HSE06-D3(BJ)//r2SCAN+rVV10 predicts that the reaction Hf* + 4 F* + 4 HI(g) → HfI4(g) + 4 HF(g) at the added Hf atom (originally bonded to 6 F) on HfF4(100) with one added HfF4 unit (1.52 nm² cell) (remark: r2SCAN+rVV10 missed its lab check on which materials etch) has an overall reaction energy, normalized per atom removed of 2.51 eV.
ωB97M-V//r2SCAN+rVV10 predicts that the etch reaction ZrO2(s) + 4 Htfac(g) → Zr(tfac)4(g) + 2 H2O(g) (tfac = trifluoroacetylacetonate) of crystalline ZrO2 (P21/c) (remark: only r2SCAN+rVV10 has a lab check's verdict) has an overall reaction energy, normalized per atom removed of -0.58 eV.
ωB97M-V//r2SCAN+rVV10 gives the reaction Mg* + 2 F* + 2 THF(g) → Mg vacancy + MgF2(THF)2(g) at a top Mg atom (originally bonded to 5 F) on MgF2(110) surface (1.58 nm² cell) (remark: not checked against measurements) an overall reaction energy, normalized per atom removed of 3.58 eV.
rev-vdW-DF2//r2SCAN+rVV10 predicts that the reaction Y* + 3 F* + Si(CH3)3(OCH3)(g) → Y vacancy + YF2(OCH3)(g) + SiF(CH3)3(g) at a top Y atom (originally bonded to 3 O and 3 F) on Y2O3(111) (bixbyite, Ia-3, fluorinated surface, 3.1 F/nm²) (1.94 nm² cell) (remark: r2SCAN+rVV10 missed its lab check on which materials etch) has an overall reaction energy, normalized per atom removed of 7.90 eV.
rev-vdW-DF2//r2SCAN+rVV10 predicts that the reaction Sn* + 4 F* + 2 N2H4(g) → Sn vacancy + SnF4(N2H4)2(g) at a top Sn atom (originally bonded to 6 F) on SnF4(001) surface (1.65 nm² cell) (remark: not checked against measurements) has an overall reaction energy, normalized per atom removed of 0.78 eV.